First-principles data

Task: estimate the DFT-r2SCAN result for the (110) surface of Heusler ScCu2In (Fm-3m) (9.1 Å film) (remark: doubtful: it includes the strain energy of another functional's geometry).
Answer: surface energy 1.43 J/m2

Q: What does PET-MAD-S 1.6 (machine-learned potential) give for In4Ga2ScAlN8 (C2, No. 5)?
A: The bulk modulus is 154 GPa.

Q: What does MACE-MPA-0 (machine-learned potential) give for a neutral O interstitial in L12 Pt3Pb (Pm-3m) (32-atom cell, Pb-rich)?
A: The defect formation energy is 0.52 eV.

Task: estimate the DFT-PBE result for a gallium dopant on a gold site in MnAu2 (I4/mmm, No. 139) (1 in 18).
Answer: lattice constant a 3.414 Å, lattice constant c 8.696 Å, mean distance from the doped site to its 10 nearest neighbours 2.823 Å and change in volume per atom 0.218 %

Task: estimate the DFT-PBEsol result for Ga2AsSb (P3m1).
Answer: density of states within about 0.4 eV of the Fermi level 0.050 states/eV per atom

Q: What does AM05 give for a Zn5SSe2Te2(11-20) slab (R3m, No. 160) (6.1 Å film) (remark: doubtful: it includes the strain energy of another functional's geometry)?
A: The surface energy is 0.35 J/m2.

Task: estimate the SevenNet-0 (machine-learned potential) result for a neutral oxygen monovacancy (site 5 of 7) in ScGaGeSiO7 (P1, No. 1) (33-atom cell, from the pure elements).
Answer: defect formation energy 4.08 eV

Task: estimate the DFT-PBE result for a neutral germanium interstitial in SnGe2 (P-6m2, No. 187) (36-atom cell).
Answer: largest shift of a host atom 0.070 Å

Task: estimate the DFT-PBE result for the (11-20) surface of InAlAsBi (R3m) (6.7 Å film).
Answer: surface energy 0.42 J/m2

Task: estimate the DFT (LDA) result for an In3P2As(11-20) slab (P3m1, No. 156) (8.3 Å film).
Answer: surface energy 0.71 J/m2

Q: What does DFT-HSE06 give for an In2CS(11-20) slab (P3m1, No. 156) (7.6 Å film)?
A: The computed smallest direct gap is 1.235 eV.

Task: estimate the DFT (LDA) result for PtAg2Au3 (P4mm).
Answer: energy of formation 0.00 eV/atom

Task: estimate the DFT (LDA) result for a tin dopant on an indium site in zinc-blende InBi (1 in 16).
Answer: density of states within about 0.4 eV of the Fermi level 0.158 states/eV per atom

Q: What does PBE+D3(BJ) give for a 2D sheet of GaSe?
A: The ionization energy is 5.82 eV.

In experiments on bulk TiO2 (rutile, P42/mnm), the band gap is 3.0 eV (direct).
Q: What does PBEsol+U give for a (110) slab of rutile (TiO2) (9.7 Å film)?
A: The computed band gap is 1.74 eV.

Task: estimate the DFT-PBE result for an indium dopant on a germanium site (site 1 of 2) in HfZrGe2O8 (I-4, No. 82) (1 in 4).
Answer: lattice constant a 4.996 Å, lattice constant c 10.65 Å, mean distance from the doped site to its 4 nearest neighbours 2.056 Å and change in volume per atom 4.003 %

Task: estimate the rSCAN result for Li4GeS3O (Cmc2_1, No. 36).
Answer: computed band gap 2.18 eV

Task: estimate the DFT-PBEsol result for a carbon dopant on a nitrogen site in α-LiH2N (12.5% C) (remark: doubtful).
Answer: largest spin moment on one atom 0.162 μB

Q: What does PBE+D3(BJ) give for a SnGe(001) slab (Pmma, No. 51) (6.3 Å film, hydrogen-capped)?
A: The computed smallest direct gap is 0.614 eV.

Experimentally, CdSe (hexagonal, P63mc) has an electron affinity of 4.95 eV.
Q: What does DFT-PBE give for a wurtzite CdSe(11-20) slab (P6_3mc, No. 186) (4.3 Å film)?
A: The electron affinity is 3.74 eV.

Task: estimate the DFT-r2SCAN result for a neutral nitrogen monovacancy in hexagonal InN (36-atom cell, In-rich).
Answer: defect formation energy 1.63 eV

Q: What does PET-MAD-S 1.6 (machine-learned potential) give for Zr2NbCN2 (Imm2, No. 44)?
A: The bulk modulus is 226 GPa.

Task: estimate the r²SCAN+rVV10 result for a HfTiN(010) slab (Cmmm, No. 65) (7.5 Å film).
Answer: density of states within about 0.2 eV of the Fermi level 0.813 states/eV per atom

Task: estimate the PET-OMat-S (machine-learned potential) result for Fe2CoCu (Pmmm, No. 47) (remark: without LO-TO splitting).
Answer: top optical phonon 279 cm-1